Within optB88-vdW//rev-vdW-DF2, Cl atom transfer from adsorbed SiCl2I2 to the Si-terminated TaSi2(10-12) surface, leaving SiClI2* (remark: the same calculation in rev-vdW-DF2 missed its lab check) is found to have an activation barrier from the adsorbed reactant of 0.34 eV and an energy of the transition state relative to the gas-phase reactant of -0.31 eV.
Within optB88-vdW//rev-vdW-DF2, dissociation of cyclo[CH2CH2CH2CH2CH2CH2CH2CH2]* into cyclo[CH2CH2CH2CH2CH2CH2CH2CH]* and H* on the Al-terminated (001) slab of θ-CuAl2 (remark: the same calculation in rev-vdW-DF2 missed its lab check) is found to have an activation barrier from the adsorbed reactant of 1.49 eV and an energy of the transition state relative to the gas-phase reactant of 0.83 eV.
SiI3N(CH3)2(a) → N(CH3)2(a) + SiI3(a) at the Si-terminated MoSi2(112) surface, tetragonal polymorph was studied in rev-vdW-DF2 (remark: this method missed its lab check; only an estimate, as no saddle converged; further bonds break past the saddle), where its activation barrier from the adsorbed reactant equals 0.59 eV and its energy of the transition state relative to the gas-phase reactant equals -0.59 eV.
Within r2SCAN+rVV10//rev-vdW-DF2, the splitting of surface-bound BH2N(C(CH3)(NCH3))(CH3) into surface-bound BHN(C(CH3)(NCH3))(CH3) and one hydrogen adatom on the (111) face of nickel (remark: the same calculation in rev-vdW-DF2 missed its lab check) is found to have an activation barrier from the adsorbed reactant of 0.37 eV and an energy of the transition state relative to the gas-phase reactant of -2.47 eV.
Within rev-vdW-DF2, the reaction Co(Cp)* → Co* + (Cp)* on Al/Co-terminated CoAl(110) (remark: this method missed its lab check; a much lower path may exist; DFT didn't follow the whole path) is found to have an activation barrier from the adsorbed reactant of 1.34 eV.
Within optB88-vdW//rev-vdW-DF2, H scission step SiH2OC(CH3)(CHC(CH3)(O))* → SiHOC(CH3)(CHC(CH3)(O))* + H* on the (211) facet of Rh (remark: the same calculation in rev-vdW-DF2 missed its lab check) is found to have an activation barrier from the adsorbed reactant of 0.01 eV.
Within optB88-vdW//rev-vdW-DF2, the dissociation of adsorbed HI into adsorbed H and I on N/Ti-terminated TiN(100) (remark: the same calculation in rev-vdW-DF2 missed its lab check; the saddle is mainly another motion than the bond's breaking) is found to have an activation barrier from the adsorbed reactant of 0.03 eV and an energy of the transition state relative to the gas-phase reactant of -0.40 eV.
Within r2SCAN+rVV10//rev-vdW-DF2, the reaction Ti(CH3CH(CH3)O)4* → Ti(CH3CH(CH3)O)3* + CH3CH(CH3)O* on Si-terminated C49-TiSi2(021) (axes a < c < b) (remark: the same calculation in rev-vdW-DF2 missed its lab check) is found to have an activation barrier from the adsorbed reactant of 0.37 eV and an energy of the transition state relative to the gas-phase reactant of -1.76 eV.
Within optB88-vdW//rev-vdW-DF2, the reaction HCHO* → CH2* + O* on Ru/Si-terminated CsCl-type RuSi(110) (remark: the same calculation in rev-vdW-DF2 missed its lab check) is found to have an activation barrier from the adsorbed reactant of 0.98 eV and an energy of the transition state relative to the gas-phase reactant of -0.06 eV.
the splitting of Al(CH3O)I2* into AlI2* and CH3O* on the Al3Ta(110) surface with aluminum as the outermost layer was studied in rev-vdW-DF2 (remark: this method missed its lab check; a stray imaginary mode, so a lower structure may lie near), where its activation barrier from the adsorbed reactant equals 0.91 eV and its energy of the transition state relative to the gas-phase reactant equals -2.17 eV.
*CH4 → *CH3 + *H over Cu(111) was studied in rev-vdW-DF2 (remark: this method missed its lab check), where its activation barrier from the adsorbed reactant equals 1.53 eV and its energy of the transition state relative to the gas-phase reactant equals 1.41 eV.
the reaction MoCp2* → Mo(Cp)* + (Cp)* on Mo(321) was studied in RPBE//rev-vdW-DF2 (remark: the barrier may be too low, as DFT didn't follow the whole path), where its activation barrier from the adsorbed reactant equals 0.31 eV.